DFT results

* Ag3Sn(100) on CoSi(111): r2SCAN+rVV10 interface separation energy 2.55 J m-2, shortest nearest-neighbour distance across the interface 2.48 Å, contact potential Vc -0.651 eV